First-principles data

compound	space group	system	theory	result	measured
Br2N3S2V	P-1, triclinic	-	r²SCAN+D3(BJ)	lattice constant a 5.928 Å; b 7.419 Å; lattice constant c 7.989 Å	-
Mn3Co2Pt3Ni4 intermetallic	P4mm, tetragonal	silver dopant on a nickel site (Ag_Ni) (next to 4 Mn, 4 Ni and 4 Pt), x_Ag = 12.5%	r2SCAN meta-GGA	lattice constant a 3.786 Å; lattice constant c 10.89 Å; average distance from the impurity site to the 12 nearest atoms 2.683 Å; relative change in volume per atom 2.033 %	-
lithium calcium arsenide LiCaAs	P4/nmm, tetragonal	-	DFT (PBEsol)	lattice constant a 4.204 Å; lattice constant c 6.865 Å	-
Ba5CaMg4 intermetallic	P4/mmm, tetragonal	silver dopant on a magnesium site (Ag_Mg) (site 2 of 2), site fraction 1/16	r2SCAN meta-GGA	lattice constant a 4.325 Å; lattice constant c 23.54 Å; average distance from the impurity site to the 8 nearest atoms 3.643 Å; relative change in volume per atom -0.958 %	-
Ge6SSe3Te2	P1, triclinic	antimony dopant on a tellurium site (Sb_Te) (site 2 of 2), site fraction 1/8	DFT (PBEsol)	lattice constant a 4.065 Å; b 7.912 Å; lattice constant c 8.908 Å; average distance from the impurity site to the 6 nearest atoms 2.846 Å; relative change in volume per atom -0.502 %	-
Zr3Ga5 intermetallic	Cmcm, orthorhombic	sodium dopant on a zirconium site (Na_Zr) (9-fold site), site fraction 1/12	r2SCAN meta-GGA	lattice constant a 8.924 Å; b 7.117 Å; lattice constant c 8.979 Å; average distance from the impurity site to the 9 nearest atoms 2.868 Å; relative change in volume per atom 0.493 %	-
Sn3Ge8Si	P3m1	As substituting for Si, 1 in 4	r2SCAN meta-GGA	lattice constant a 4.164 Å; lattice constant c 20.53 Å; average distance from the impurity site to the 4 nearest atoms 2.580 Å; relative change in volume per atom 0.627 %	-
VPd9Al2 intermetallic	P4/mmm, tetragonal	-	r2SCAN meta-GGA	lattice constant a 3.866 Å; lattice constant c 11.58 Å	-
thallium iron chloride Tl3FeCl5	Fmmm, orthorhombic	-	DFT (PBEsol)	lattice constant a 11.56 Å; b 11.56 Å; lattice constant c 14.50 Å	-
A15 AlNb3	Pm-3n, cubic	silver dopant on a niobium site (Ag_Nb), site fraction 1/24	r2SCAN meta-GGA	lattice constant a 5.181 Å; average distance from the impurity site to the 14 nearest atoms 3.041 Å; relative change in volume per atom -0.086 %	-
Ru3Co2NiCu2 intermetallic	C222, orthorhombic	-	DFT (PBEsol)	lattice constant a 5.081 Å; b 7.287 Å; lattice constant c 5.082 Å	-
lithium tantalum oxide Li3TaO4	I-43m, cubic	-	r2SCAN meta-GGA	lattice constant a 8.405 Å	-
N5OZr6	C2/m, monoclinic	-	r2SCAN meta-GGA	lattice constant a 5.625 Å; b 9.753 Å; lattice constant c 5.617 Å; density 7.242 g/cm³; mean nearest-neighbour distance 2.252 Å; β (conventional cell) 109.5 degrees	-
Ta3W5 intermetallic	Im-3m, cubic	vanadium dopant on a tantalum site, site fraction 1/12	r2SCAN meta-GGA	lattice constant a 6.402 Å; average distance from the impurity site to the 8 nearest atoms 2.740 Å; relative change in volume per atom -0.794 %	-
lead cadmium telluride Pb4CdTe5	Immm, orthorhombic	-	HSE06 hybrid DFT	lattice constant a 4.537 Å; b 6.473 Å; lattice constant c 22.65 Å; density 7.886 g/cm³; mean nearest-neighbour distance 3.157 Å; average bond length from Te to its 6 closest atoms 3.217 Å	-
Ba6IrPtAu2 intermetallic	R3, rhombohedral	mercury dopant on a gold site (Hg_Au) (site 2 of 2), x_Hg = 7.14%	r2SCAN meta-GGA	lattice constant a 8.009 Å; lattice constant c 22.03 Å; average distance from the impurity site to the 6 nearest atoms 3.450 Å; relative change in volume per atom 0.326 %	-
C15 NbCr2	Fd-3m	Au substituting for Nb, 1 in 8	r2SCAN meta-GGA	lattice constant a 6.896 Å; average distance from the impurity site to the 16 nearest atoms 2.875 Å; relative change in volume per atom -0.776 %	-
Sr2LuWO6	C2/m	-	r2SCAN meta-GGA	lattice constant a 9.938 Å; b 5.763 Å; lattice constant c 5.810 Å	-
IrSbTe	P213	-	r2SCAN meta-GGA	lattice constant a 6.447 Å	a = 6.397 Å (pyrite type, 298 K, ordered)
La4CuZn intermetallic	P4/mmm, tetragonal	cadmium dopant on a copper site (Cd_Cu), site fraction 1/4	r2SCAN meta-GGA	lattice constant a 3.829 Å; lattice constant c 12.40 Å; average distance from the impurity site to the 8 nearest atoms 3.279 Å; relative change in volume per atom 0.863 %	-
pyrochlore Ca2O7Ru2	-	magnesium dopant on a calcium site (Mg_Ca), site fraction 1/8	r2SCAN meta-GGA	lattice constant a 10.13 Å; average distance from the impurity site to the 2 nearest atoms 1.967 Å; relative change in volume per atom -0.947 %	-
Mn4CoPt3 intermetallic	Pmmm, orthorhombic	-	DFT (PBEsol)	lattice constant a 3.249 Å; b 4.119 Å; lattice constant c 8.215 Å; density 13.05 g/cm³; mean nearest-neighbour distance 2.583 Å; average bond length from Co to its 14 closest atoms 2.765 Å	-
BaFNaS	P4/nmm, tetragonal	-	HSE06 hybrid DFT	lattice constant a 4.309 Å; lattice constant c 9.735 Å; density 3.883 g/cm³; mean nearest-neighbour distance 2.703 Å; average bond length from S to its 4 closest atoms 2.766 Å	-
InMg2N4Sb	Pmn21, orthorhombic	-	r2SCAN meta-GGA	lattice constant a 6.832 Å; b 5.943 Å; lattice constant c 5.487 Å	-
Au4Ag3In2 intermetallic	-	film with its surfaces parallel to the (001) planes, ~8 Å thick, indexed on the ordered crystal's axes	DFT (PBEsol)	lattice constant a 4.099 Å; b 9.219 Å; mean nearest-neighbour distance 2.789 Å; separation of the outermost nuclei along the surface normal 7.116 Å	-
titanium vanadium oxide TiVO4	Pmc21, orthorhombic	-	HSE06 hybrid DFT	lattice constant a 3.681 Å; b 8.928 Å; lattice constant c 5.806 Å	-
Pt2NiAl3 intermetallic	P-4m2, tetragonal	gallium dopant on a platinum site (Ga_Pt), site fraction 1/8	r2SCAN meta-GGA	lattice constant a 4.094 Å; lattice constant c 5.914 Å; average distance from the impurity site to the 8 nearest atoms 2.546 Å; relative change in volume per atom 0.362 %	-
rock-salt CZr	-	lead dopant on a zirconium site (Pb_Zr), site fraction 1/16	r2SCAN meta-GGA	lattice constant a 4.730 Å; average distance from the impurity site to the 6 nearest atoms 2.453 Å; relative change in volume per atom 1.187 %	-
zirconium titanium tantalum nitride ZrTi2TaN4	P2/m, monoclinic	-	r2SCAN meta-GGA	lattice constant a 5.346 Å; b 3.088 Å; lattice constant c 5.351 Å	-
Fe3Co2Pt3Ni4 intermetallic	Pm, monoclinic	copper dopant on a nickel site (Cu_Ni) (next to 4 Fe, 5 Ni and 3 Pt), site fraction 1/8	DFT (PBEsol)	lattice constant a 5.167 Å; b 3.610 Å; lattice constant c 8.149 Å; average distance from the impurity site to the 12 nearest atoms 2.577 Å; relative change in volume per atom 0.355 %	-
SnO2	-	In substituting for Sn in a sheet, 1 in 12	r2SCAN meta-GGA	lattice constant a 3.206 Å; separation of the outermost nuclei along the surface normal 2.003 Å; average distance from the impurity site to the 6 nearest atoms 2.162 Å; change in the in-plane area per atom 0.651 %	-
BaAu3Si	C2/m	La substituting for Ba, 1 in 6	DFT (PBEsol)	lattice constant a 9.043 Å; b 9.055 Å; lattice constant c 5.303 Å; average distance from the impurity site to the 16 nearest atoms 3.392 Å; relative change in volume per atom -1.081 %	-